Relaxed structures from a DFT study of SiH2I2 adsorbed on Si-terminated Mo3Si(110) precovered with 17.0 O per nm²

They can include metastable forms and reference structures, such as a clean host or a free molecule. Learned potentials proposed many of the starting structures, and made any amorphous part.

A slab (H2I2Mo48O23Si25), relaxed in rev-vdW-DF2 with the first 32 atoms held:
100
Lattice="11.9807 0 0 -3.9936 11.2955 0 0 0 25" pbc="T T F"
Si 5.99 0 6
Si 9.984 1.412 6
Si 1.997 2.824 6
Si 5.99 4.236 6
Si -1.997 5.648 6
Si 1.997 7.06 6
Si 5.99 8.472 6
Si -1.997 9.884 6
Mo 0.499 0.706 6.865
Mo 3.494 0.706 6.865
Mo -0.499 3.53 6.865
Mo 8.486 3.53 6.865
Mo 4.493 6.354 6.865
Mo 7.488 6.354 6.865
Mo 0.499 9.178 6.865
Mo 3.494 9.178 6.865
Mo 7.987 0.706 7.729
Mo 5.99 2.118 7.729
Mo 3.994 3.53 7.729
Mo 1.997 4.942 7.729
Mo 0 6.354 7.729
Mo -1.997 7.766 7.729
Mo 7.987 9.178 7.729
Mo 5.99 10.589 7.729
Mo 1.498 2.118 8.594
Mo 10.483 2.118 8.594
Mo 6.489 4.942 8.594
Mo 9.485 4.942 8.594
Mo 2.496 7.766 8.594
Mo 5.491 7.766 8.594
Mo -1.498 10.589 8.594
Mo 1.498 10.589 8.594
Si -0.032 4.278 9.449
Si 3.992 5.586 9.432
Si 7.998 7.02 9.439
Si -0.036 8.512 9.427
Si 7.991 11.257 9.37
Si 4.03 1.393 9.455
Si 8.013 2.823 9.497
Si 4.013 9.944 9.454
Mo 2.534 3.566 10.337
Mo 1.473 6.316 10.273
Mo -2.563 9.14 10.343
Mo 6.536 9.221 10.347
Mo -1.473 6.407 10.372
Mo 9.466 0.624 10.482
Mo 6.541 0.759 10.453
Mo 5.487 3.507 10.45
Mo 0.025 2.143 10.918
Mo 5.97 6.35 11.003
Mo 3.961 7.719 10.975
Mo 1.968 9.16 11.026
Mo 1.999 0.707 11.189
Mo 0.003 10.626 11.275
Mo 10.05 3.604 11.406
Mo 8.031 4.887 11.391
Mo 0.687 4.86 12.023
Mo 8.288 7.631 12.009
O 10.889 0.76 12.05
Mo 4.337 2.066 12.141
Mo 3.288 5.086 12.121
Mo -0.398 7.92 12.072
Mo 7.635 2.243 12.197
Mo 4.404 10.116 12.177
Mo 7.04 10.006 12.659
O -3.085 10.949 12.739
O 6.571 6.845 12.897
O 1.358 8.649 13.015
O 4.789 0.207 13.11
O 2.552 1.432 13.087
Si -1.63 6.003 13.097
O -0.866 9.675 13.092
Si 6.427 0.212 13.156
Si 1.231 2.445 13.164
O 9.489 2.494 13.193
Si 5.547 4.145 13.178
O 7.19 4.054 13.17
O -1.029 4.49 13.192
O 8.736 5.932 13.166
Si 2.583 7.58 13.2
O 1.85 6.124 13.309
Si 5.026 7.298 13.415
O 1.895 3.889 13.487
O 5.569 8.957 13.498
Si 10.596 1.375 13.645
Si -2.345 9.831 13.672
O 4.802 5.496 13.806
O 8.415 8.755 13.842
O 3.248 10.247 13.787
O 7.083 1.509 13.915
O 4.811 2.872 13.899
O -0.894 7.17 13.94
O 0.036 1.998 14.22
O 6.268 11.262 14.303
O 3.689 7.616 14.417
H 0.805 9.417 15.18
H 4.995 0.607 15.767
Si 0.558 10.532 16.116
I -2.04 10.719 16.068
I 1.106 9.992 18.415

A slab (H2I2Mo48O23Si25), relaxed in rev-vdW-DF2 with the first 32 atoms held:
100
Lattice="11.9807 0 0 -3.9936 11.2955 0 0 0 25" pbc="T T F"
Si 5.99 0 6
Si 9.984 1.412 6
Si 1.997 2.824 6
Si 5.99 4.236 6
Si -1.997 5.648 6
Si 1.997 7.06 6
Si 5.99 8.472 6
Si -1.997 9.884 6
Mo 0.499 0.706 6.865
Mo 3.494 0.706 6.865
Mo -0.499 3.53 6.865
Mo 8.486 3.53 6.865
Mo 4.493 6.354 6.865
Mo 7.488 6.354 6.865
Mo 0.499 9.178 6.865
Mo 3.494 9.178 6.865
Mo 7.987 0.706 7.729
Mo 5.99 2.118 7.729
Mo 3.994 3.53 7.729
Mo 1.997 4.942 7.729
Mo 0 6.354 7.729
Mo -1.997 7.766 7.729
Mo 7.987 9.178 7.729
Mo 5.99 10.589 7.729
Mo 1.498 2.118 8.594
Mo 10.483 2.118 8.594
Mo 6.489 4.942 8.594
Mo 9.485 4.942 8.594
Mo 2.496 7.766 8.594
Mo 5.491 7.766 8.594
Mo -1.498 10.589 8.594
Mo 1.498 10.589 8.594
Si 7.975 11.256 9.325
Si 4.047 1.372 9.435
Si 4.008 5.606 9.448
Si 4.014 9.92 9.449
Si 7.982 2.845 9.454
Si 0.015 4.298 9.452
Si 7.959 7.038 9.483
Si -0.019 8.504 9.47
Mo 9.507 0.66 10.332
Mo 2.499 3.561 10.287
Mo 1.481 6.316 10.344
Mo 6.605 0.734 10.398
Mo 5.449 3.461 10.398
Mo -1.479 6.38 10.384
Mo 6.533 9.234 10.406
Mo -2.571 9.17 10.456
Mo 0.017 2.141 10.92
Mo 4.027 7.734 11.012
Mo 2.037 0.731 11.059
Mo 10.031 3.536 11.062
Mo 0.078 10.618 11.246
Mo 8.004 4.874 11.305
Mo 5.89 6.218 11.339
Mo 2.111 9.226 11.286
Mo -0.296 7.823 12.05
O 10.876 0.63 12.107
Mo 4.276 1.967 12.104
Mo 7.779 2.205 12.131
Mo 3.226 4.955 12.078
Mo 8.306 7.511 12.064
O -2.852 10.593 12.056
Mo 0.621 4.847 12.182
Mo 4.94 10.741 12.446
Mo 7.439 9.955 12.646
Si 6.383 0.314 12.976
O 9.66 2.774 13.003
O -0.809 9.63 13.05
O 4.768 0.178 13.141
O 2.503 1.27 13.067
Si 1.225 2.316 13.145
Si 5.66 3.841 13.072
O 8.861 5.794 13.148
O 6.583 7.024 13.12
O 1.409 8.418 13.105
O 3.113 10.123 13.098
O 7.283 3.957 13.167
O 4.973 5.317 13.161
Si -1.503 5.898 13.234
Si 2.731 7.419 13.236
Si 5.188 7.957 13.299
O 1.926 3.744 13.455
O 2.033 5.979 13.493
Si 10.533 1.524 13.586
O 5.893 9.338 13.816
O 7.119 1.401 13.924
O 4.758 2.787 13.909
O -0.579 4.77 13.885
O 8.586 8.679 13.853
Si -1.795 8.855 14.045
O -1.108 7.346 14.133
O 9.611 0.388 14.217
O 0.04 1.806 14.224
O 3.932 7.662 14.365
H 4.304 1.304 15.443
H 1.509 10.29 15.402
Si 4.679 0.023 16.076
I -1.625 10.06 16.3
I 5.372 0.307 18.389

A slab (H2I2Mo48O23Si25), relaxed in rev-vdW-DF2 with the first 32 atoms held:
100
Lattice="11.9807 0 0 -3.9936 11.2955 0 0 0 25" pbc="T T F"
Si 5.99 0 6
Si 9.984 1.412 6
Si 1.997 2.824 6
Si 5.99 4.236 6
Si -1.997 5.648 6
Si 1.997 7.06 6
Si 5.99 8.472 6
Si -1.997 9.884 6
Mo 0.499 0.706 6.865
Mo 3.494 0.706 6.865
Mo -0.499 3.53 6.865
Mo 8.486 3.53 6.865
Mo 4.493 6.354 6.865
Mo 7.488 6.354 6.865
Mo 0.499 9.178 6.865
Mo 3.494 9.178 6.865
Mo 7.987 0.706 7.729
Mo 5.99 2.118 7.729
Mo 3.994 3.53 7.729
Mo 1.997 4.942 7.729
Mo 0 6.354 7.729
Mo -1.997 7.766 7.729
Mo 7.987 9.178 7.729
Mo 5.99 10.589 7.729
Mo 1.498 2.118 8.594
Mo 10.483 2.118 8.594
Mo 6.489 4.942 8.594
Mo 9.485 4.942 8.594
Mo 2.496 7.766 8.594
Mo 5.491 7.766 8.594
Mo -1.498 10.589 8.594
Mo 1.498 10.589 8.594
Si 3.997 1.364 9.439
Si 7.948 2.862 9.443
Si 3.997 5.599 9.375
Si 3.97 9.928 9.444
Si 7.987 11.239 9.437
Si 0.017 4.29 9.461
Si 8.019 7.033 9.453
Si 0.04 8.464 9.489
Mo 9.464 0.672 10.281
Mo 5.42 3.461 10.325
Mo 6.532 9.219 10.336
Mo 6.522 0.745 10.374
Mo 2.513 3.583 10.378
Mo -1.449 6.406 10.445
Mo -2.501 9.142 10.388
Mo 1.469 6.278 10.477
Mo 4.005 7.798 10.917
Mo 1.97 0.706 11.017
Mo -0.039 2.073 10.994
Mo 9.957 3.519 11.046
Mo 5.973 6.352 11.184
Mo 7.995 4.969 11.334
Mo 0.011 10.545 11.28
Mo 2.073 9.254 11.385
Mo 4.261 1.956 12.047
Mo 4.712 10.505 12.034
Mo 7.603 2.278 12.114
O 2.865 6.453 12.059
Mo 8.317 7.758 12.081
Mo 7.323 10.69 12.118
Mo 0.383 4.523 12.194
Mo -0.396 7.906 12.167
Mo 3.021 4.437 12.695
O 4.875 5.371 12.759
O 2.55 1.203 12.938
Si 5.61 3.903 12.905
Si 6.351 0.33 13.048
O 9.358 2.98 13.021
O 6.544 7.099 13.039
O -0.96 9.736 13.035
O 8.772 5.918 13.081
O 4.734 0.221 13.167
Si 10.574 1.913 13.239
O 7.189 4.064 13.185
Si -1.587 5.91 13.245
Si 5.203 8.072 13.185
O 1.446 8.206 13.188
O 2.981 10.121 13.168
O 9.875 0.448 13.34
Si 1.016 1.729 13.411
O 1.562 3.357 13.522
O 5.878 9.514 13.498
Si 2.544 7.08 13.642
O 4.394 3.171 13.809
O -0.763 4.64 13.809
O -3.224 11.175 13.85
O 7.095 1.458 13.94
O -0.96 7.245 13.942
O 8.687 8.533 13.918
Si -2.34 9.812 13.888
O 3.977 7.658 14.222
O 2.119 5.67 14.251
O -0.299 2.005 14.448
H 3.834 1.372 15.468
H 1.582 10.821 15.672
Si 4.415 0.252 16.236
I -1.421 9.771 16.364
I 4.862 0.881 18.54

A slab (H2I2Mo48O23Si25), relaxed in rev-vdW-DF2 with the first 32 atoms held:
100
Lattice="11.9807 0 0 -3.9936 11.2955 0 0 0 25" pbc="T T F"
Si 5.99 0 6
Si 9.984 1.412 6
Si 1.997 2.824 6
Si 5.99 4.236 6
Si -1.997 5.648 6
Si 1.997 7.06 6
Si 5.99 8.472 6
Si -1.997 9.884 6
Mo 0.499 0.706 6.865
Mo 3.494 0.706 6.865
Mo -0.499 3.53 6.865
Mo 8.486 3.53 6.865
Mo 4.493 6.354 6.865
Mo 7.488 6.354 6.865
Mo 0.499 9.178 6.865
Mo 3.494 9.178 6.865
Mo 7.987 0.706 7.729
Mo 5.99 2.118 7.729
Mo 3.994 3.53 7.729
Mo 1.997 4.942 7.729
Mo 0 6.354 7.729
Mo -1.997 7.766 7.729
Mo 7.987 9.178 7.729
Mo 5.99 10.589 7.729
Mo 1.498 2.118 8.594
Mo 10.483 2.118 8.594
Mo 6.489 4.942 8.594
Mo 9.485 4.942 8.594
Mo 2.496 7.766 8.594
Mo 5.491 7.766 8.594
Mo -1.498 10.589 8.594
Mo 1.498 10.589 8.594
Si 4.033 1.397 9.422
Si 7.999 2.855 9.447
Si 0.012 4.298 9.446
Si 3.998 5.595 9.438
Si -0.02 8.509 9.442
Si 4.022 9.934 9.434
Si 7.985 11.256 9.355
Si 7.944 7.06 9.479
Mo 2.499 3.553 10.298
Mo 1.466 6.301 10.334
Mo 9.525 0.653 10.391
Mo 6.622 0.763 10.376
Mo 5.452 3.477 10.396
Mo -1.497 6.376 10.362
Mo 6.484 9.271 10.448
Mo -2.585 9.173 10.454
Mo 0.051 2.17 10.927
Mo 4.009 7.692 10.975
Mo 2.051 0.684 11.115
Mo 10.044 3.553 11.072
Mo 2.118 9.183 11.21
Mo 0.101 10.677 11.213
Mo 8.012 4.895 11.335
Mo 5.878 6.198 11.342
Mo 8.226 7.523 12.047
Mo -0.28 7.848 11.976
O 10.957 0.741 12.138
Mo 4.32 1.985 12.124
Mo 7.818 2.244 12.089
Mo 3.22 4.954 12.084
Mo 0.602 4.899 12.21
O -2.768 10.481 12.352
Mo 4.904 10.975 12.645
Mo 7.29 10.026 12.669
Si 6.36 0.277 12.899
O -0.577 9.684 12.861
O 3.126 10.08 12.938
O 9.7 2.838 13.035
O 1.427 8.423 13.031
O 2.548 1.313 13.07
Si 1.296 2.39 13.128
Si 5.699 3.857 13.076
O 8.861 5.841 13.131
O 6.529 7.041 13.125
O 4.782 0.228 13.184
O 7.321 3.952 13.203
O 4.962 5.305 13.173
Si 2.728 7.426 13.224
Si -1.516 6.062 13.288
Si 5.141 7.981 13.271
O 1.989 3.804 13.471
O 2.008 6.006 13.485
Si -2.021 9.192 13.466
Si 10.657 1.65 13.614
O 7.434 1.122 13.81
O 8.402 8.698 13.804
O 5.779 9.376 13.84
O 4.896 2.739 13.923
O -1.257 7.634 13.924
O -0.577 4.959 13.95
O 9.887 0.439 14.321
O 0.141 1.961 14.258
O 3.909 7.665 14.36
I -1.715 10.491 15.781
H 7.068 9.884 16.059
I 8.393 6.982 16.886
Si 8.22 9.397 16.854
H 8.299 9.95 18.23

A slab (H2I2Mo48O23Si25), relaxed in rev-vdW-DF2 with the first 32 atoms held:
100
Lattice="11.9807 0 0 -3.9936 11.2955 0 0 0 25" pbc="T T F"
Si 5.99 0 6
Si 9.984 1.412 6
Si 1.997 2.824 6
Si 5.99 4.236 6
Si -1.997 5.648 6
Si 1.997 7.06 6
Si 5.99 8.472 6
Si -1.997 9.884 6
Mo 0.499 0.706 6.865
Mo 3.494 0.706 6.865
Mo -0.499 3.53 6.865
Mo 8.486 3.53 6.865
Mo 4.493 6.354 6.865
Mo 7.488 6.354 6.865
Mo 0.499 9.178 6.865
Mo 3.494 9.178 6.865
Mo 7.987 0.706 7.729
Mo 5.99 2.118 7.729
Mo 3.994 3.53 7.729
Mo 1.997 4.942 7.729
Mo 0 6.354 7.729
Mo -1.997 7.766 7.729
Mo 7.987 9.178 7.729
Mo 5.99 10.589 7.729
Mo 1.498 2.118 8.594
Mo 10.483 2.118 8.594
Mo 6.489 4.942 8.594
Mo 9.485 4.942 8.594
Mo 2.496 7.766 8.594
Mo 5.491 7.766 8.594
Mo -1.498 10.589 8.594
Mo 1.498 10.589 8.594
Si 4.03 1.395 9.423
Si 8.001 2.857 9.445
Si 0.012 4.297 9.447
Si 3.998 5.595 9.438
Si -0.021 8.508 9.443
Si 4.024 9.933 9.434
Si 7.984 11.254 9.357
Si 7.945 7.062 9.479
Mo 2.498 3.552 10.298
Mo 1.466 6.301 10.334
Mo 9.525 0.652 10.389
Mo 6.618 0.766 10.365
Mo 5.45 3.478 10.394
Mo -1.497 6.379 10.365
Mo 6.487 9.272 10.449
Mo -2.581 9.177 10.463
Mo 0.051 2.166 10.928
Mo 4.012 7.69 10.975
Mo 2.048 0.679 11.122
Mo 10.045 3.552 11.071
Mo 2.117 9.18 11.205
Mo 0.095 10.669 11.215
Mo 8.014 4.896 11.332
Mo 5.879 6.199 11.343
Mo 8.23 7.523 12.049
Mo -0.283 7.853 11.985
O 10.953 0.734 12.144
Mo 4.318 1.987 12.12
Mo 7.82 2.248 12.085
Mo 3.219 4.95 12.084
Mo 0.602 4.897 12.208
O -2.764 10.476 12.365
Mo 4.92 10.973 12.649
Mo 7.3 10.019 12.68
Si 6.372 0.273 12.85
O -0.577 9.685 12.884
O 3.137 10.076 12.928
O 9.701 2.838 13.033
O 1.431 8.424 13.034
O 2.553 1.313 13.074
Si 1.297 2.386 13.13
Si 5.701 3.858 13.073
O 8.863 5.84 13.13
O 6.53 7.04 13.123
O 4.797 0.228 13.177
O 7.322 3.952 13.2
O 4.963 5.305 13.17
Si 2.731 7.423 13.216
Si -1.515 6.06 13.293
Si 5.145 7.982 13.279
O 1.989 3.802 13.47
O 2.008 6.005 13.483
Si -2.013 9.193 13.513
Si 10.654 1.65 13.619
O 7.414 1.122 13.799
O 8.409 8.682 13.807
O 5.786 9.376 13.844
O 4.894 2.745 13.924
O -0.573 4.954 13.945
O -1.248 7.628 13.938
O 9.872 0.444 14.323
O 0.14 1.958 14.257
O 3.906 7.667 14.358
H 1.299 9.942 15.312
H 4.729 1.117 15.663
I -1.883 10.429 15.862
Si 0.613 11.001 16.086
I 1.079 10.759 18.465

A slab (H2I2Mo48O23Si25), relaxed in rev-vdW-DF2 with the first 32 atoms held:
100
Lattice="11.9807 0 0 -3.9936 11.2955 0 0 0 25" pbc="T T F"
Si 5.99 0 6
Si 9.984 1.412 6
Si 1.997 2.824 6
Si 5.99 4.236 6
Si -1.997 5.648 6
Si 1.997 7.06 6
Si 5.99 8.472 6
Si -1.997 9.884 6
Mo 0.499 0.706 6.865
Mo 3.494 0.706 6.865
Mo -0.499 3.53 6.865
Mo 8.486 3.53 6.865
Mo 4.493 6.354 6.865
Mo 7.488 6.354 6.865
Mo 0.499 9.178 6.865
Mo 3.494 9.178 6.865
Mo 7.987 0.706 7.729
Mo 5.99 2.118 7.729
Mo 3.994 3.53 7.729
Mo 1.997 4.942 7.729
Mo 0 6.354 7.729
Mo -1.997 7.766 7.729
Mo 7.987 9.178 7.729
Mo 5.99 10.59 7.729
Mo 1.498 2.118 8.594
Mo 10.483 2.118 8.594
Mo 6.49 4.942 8.594
Mo 9.485 4.942 8.594
Mo 2.496 7.766 8.594
Mo 5.491 7.766 8.594
Mo -1.498 10.59 8.594
Mo 1.498 10.59 8.594
Si 4.027 1.391 9.424
Si 7.986 2.851 9.448
Si 3.994 5.603 9.444
Si 4.015 9.935 9.439
Si 7.992 11.252 9.354
Si 0.015 4.297 9.455
Si 7.957 7.054 9.467
Si -0.007 8.518 9.459
Mo 9.509 0.676 10.332
Mo 2.483 3.55 10.297
Mo 1.473 6.315 10.343
Mo 6.606 0.758 10.395
Mo 5.439 3.473 10.393
Mo -1.488 6.376 10.358
Mo 6.511 9.252 10.408
Mo -2.565 9.169 10.463
Mo 0.022 2.139 10.925
Mo 4.011 7.741 10.998
Mo 2.039 0.673 11.13
Mo 10.042 3.541 11.073
Mo 0.091 10.671 11.222
Mo 8.002 4.879 11.285
Mo 5.885 6.204 11.312
Mo 2.166 9.243 11.3
Mo 8.255 7.502 12.037
Mo -0.264 7.849 11.992
O 10.905 0.647 12.118
Mo 4.269 2.005 12.109
Mo 7.791 2.234 12.124
Mo 3.196 4.951 12.081
Mo 0.586 4.88 12.206
O -2.749 10.457 12.375
Mo 4.917 10.785 12.451
Mo 7.333 9.955 12.66
O -0.557 9.681 12.901
Si 6.395 0.359 12.997
O 9.67 2.792 13.016
O 4.786 0.257 13.145
O 2.51 1.303 13.083
Si 5.671 3.866 13.064
O 4.949 5.327 13.139
O 8.893 5.817 13.099
O 6.563 6.996 13.107
O 1.443 8.414 13.078
O 3.106 10.157 13.108
Si 1.218 2.339 13.15
O 7.292 3.992 13.16
Si 2.732 7.401 13.242
Si -1.493 6.045 13.3
Si 5.157 7.9 13.289
O 1.908 3.766 13.467
O 2.008 5.979 13.497
Si -1.988 9.17 13.524
Si 10.545 1.542 13.598
O 8.437 8.641 13.807
O 5.806 9.319 13.774
O 7.164 1.44 13.924
O 4.778 2.81 13.903
O -1.223 7.609 13.949
O -0.573 4.921 13.953
O 9.648 0.381 14.222
O 0.04 1.848 14.241
O 3.923 7.624 14.377
H 1.325 10.133 15.407
H 4.547 1.269 15.603
I -1.898 10.384 15.886
Si 0.538 11.174 16.109
I 0.967 11.096 18.506

A slab (Mo48O23Si24), relaxed in rev-vdW-DF2 with the first 32 atoms held:
95
Lattice="11.9807 0 0 -3.9936 11.2955 0 0 0 25" pbc="T T F"
Si 5.99 0 6
Si 9.984 1.412 6
Si 1.997 2.824 6
Si 5.99 4.236 6
Si -1.997 5.648 6
Si 1.997 7.06 6
Si 5.99 8.472 6
Si -1.997 9.884 6
Mo 0.499 0.706 6.865
Mo 3.494 0.706 6.865
Mo -0.499 3.53 6.865
Mo 8.486 3.53 6.865
Mo 4.493 6.354 6.865
Mo 7.488 6.354 6.865
Mo 0.499 9.178 6.865
Mo 3.494 9.178 6.865
Mo 7.987 0.706 7.729
Mo 5.99 2.118 7.729
Mo 3.994 3.53 7.729
Mo 1.997 4.942 7.729
Mo 0 6.354 7.729
Mo -1.997 7.766 7.729
Mo 7.987 9.178 7.729
Mo 5.99 10.589 7.729
Mo 1.498 2.118 8.594
Mo 10.483 2.118 8.594
Mo 6.489 4.942 8.594
Mo 9.485 4.942 8.594
Mo 2.496 7.766 8.594
Mo 5.491 7.766 8.594
Mo -1.498 10.589 8.594
Mo 1.498 10.589 8.594
Si 7.974 11.266 9.333
Si 4.038 1.399 9.448
Si -0.032 4.29 9.445
Si 3.993 5.588 9.428
Si 8.01 7.044 9.44
Si -0.046 8.513 9.438
Si 8.014 2.818 9.501
Si 4.011 9.944 9.469
Mo 2.545 3.574 10.33
Mo 1.474 6.319 10.282
Mo 5.49 3.491 10.45
Mo -1.481 6.417 10.39
Mo -2.579 9.192 10.429
Mo 6.517 9.216 10.352
Mo 9.468 0.619 10.48
Mo 6.538 0.744 10.452
Mo 0.032 2.149 10.903
Mo 5.968 6.34 10.996
Mo 3.966 7.717 10.979
Mo 2.009 0.731 11.102
Mo 1.986 9.152 11.052
Mo 0.014 10.615 11.265
Mo 10.056 3.594 11.399
Mo 8.01 4.862 11.414
O 10.945 0.752 12.031
Mo 0.694 4.811 12.01
Mo 8.302 7.546 12.003
Mo 4.329 2.041 12.131
Mo 3.297 5.089 12.113
Mo -0.392 7.918 12.092
Mo 7.61 2.196 12.2
Mo 4.419 10.164 12.213
O -2.986 10.628 12.212
Mo 7.1 10.014 12.623
O 6.582 6.791 12.892
O -0.889 9.657 12.941
O 1.368 8.63 13.021
O 4.78 0.206 13.099
O 2.488 1.324 13.062
Si -1.612 5.965 13.106
Si 1.204 2.373 13.187
O 9.471 2.5 13.159
O 7.188 4.017 13.172
Si 5.543 4.123 13.177
O -1.009 4.453 13.194
O 8.755 5.897 13.203
Si 2.584 7.56 13.241
Si 6.402 0.183 13.28
O 1.864 6.092 13.309
Si 5.046 7.279 13.423
O 1.861 3.825 13.485
O 5.592 8.914 13.458
Si 10.536 1.346 13.595
O 8.437 8.784 13.637
O 4.801 5.475 13.797
O 3.239 10.208 13.822
O 7.064 1.512 13.948
O 4.771 2.859 13.874
O -0.856 7.139 13.916
Si -2.274 10.023 13.877
O 6.016 11.211 14.088
O -0.009 1.865 14.209
O 3.714 7.592 14.425
